{"compound": "reduced-density amorphous InGaZnO₄ (ρ = 4.75 g cm⁻³)", "system": "Ga atom (bonded to 4 O; 2.46 Å from the defect) at an O vacancy holding two H (charge +2; as one H on metal and a hydroxyl; the missing O was bonded to 2 In and 1 Zn; nearest metals In at 2.0 Å, Zn at 2.5 Å, Zn at 2.8 Å, Zn at 3.7 Å and Ga at 4.0 Å)", "method": "DFT (r2SCAN)", "remark": "not checked against measurements; a learned potential made the glass; includes a lasting rearrangement of the glass; without the cell's charged background, about 0.2 eV higher per unit of positive charge; with the core hole its sign may differ", "Ga 1s binding energy shift in the initial-state approximation, relative to the Ga mean in the pristine film [eV]": 0.46, "initial-state gallium 1s core-electron binding energy minus that of the same atom without the defect [eV]": 0.02}